DFT results

Interstitial H next to interstitial N in wurtzite AlN in P63mc (charge -1, spin 1/2, about Cs symmetry, nucleus: Al with 4 N at 1.78 to 1.89 Å, 3.33 Å from the atom with the most spin) was studied in r2SCAN on HSE06 geometries (remark: this charge is never the stable one), where its ²⁷Al nuclear quadrupole coupling constant (NQCC) equals 7.57 MHz and its net unpaired spin inside the atomic Voronoi polyhedron equals 0.004 electrons.
Within r2SCAN on HSE06 geometries, Sb on Al's site in α-Al2O3 in R-3c (charge -1, spin 1/2, about C3 symmetry, nucleus: Al with 6 O at 1.90 to 1.94 Å, 3.13 Å from the atom with the most spin) is found to have a ²⁷Al nuclear quadrupole coupling constant (NQCC) of 1.77 MHz and a net unpaired spin inside the atomic Voronoi polyhedron of -0.001 electrons.